HISS predicts that a Si dangling bond (backed by two Si and one O) near the interface of SiO2 on Si(001) (1.2 Å into the Si from interface 1, total charge 0, reaction: Si• + NH3 → Si-NH2 + H) (remark: one path at one site in one model; the released atom ends up bonded, not free; an end point may not be fully relaxed; more than one step, with one saddle converged; not checked against measurements) has a transition-state energy relative to the isolated neutral dangling bond and gas-phase NH3 of 0.46 eV.